Computed values

CaLa2GaN (P4/mmm); r2SCAN+rVV10; reflectance (450 nm) 46 %; reflectance (550 nm) 48 %; reflectance (633 nm) 48 %; reflectance (650 nm) 47 %
HoCuPb (No. 186); r2SCAN; reflectance (450 nm) 50 %; reflectance (550 nm) 57 %; reflectance (633 nm) 59 %; reflectance (650 nm) 59 %
LaIrPtIn5 (No. 44); r2SCAN; reflectance (450 nm) 53 %; reflectance (550 nm) 55 %; reflectance (633 nm) 57 %; reflectance (650 nm) 57 %
YRh2Pt (No. 166); r2SCAN; reflectance (450 nm) 60 %; reflectance (550 nm) 62 %; reflectance (633 nm) 65 %; reflectance (650 nm) 64 %
Sc3RhAl3Si2 (No. 189); r2SCAN; reflectance (450 nm) 50 %; reflectance (550 nm) 46 %; reflectance (633 nm) 51 %; reflectance (650 nm) 50 %
HfZrN2 (No. 166); r2SCAN; reflectance (450 nm) 81 %; reflectance (550 nm) 91 %; reflectance (633 nm) 93 %; reflectance (650 nm) 94 %
GdCd2 (No. 191); r2SCAN; reflectance (450 nm) 43 %; reflectance (550 nm) 53 %; reflectance (633 nm) 60 %; reflectance (650 nm) 61 %
TaAl (No. 65); r2SCAN; reflectance (450 nm) 50 %; reflectance (550 nm) 58 %; reflectance (633 nm) 62 %; reflectance (650 nm) 63 %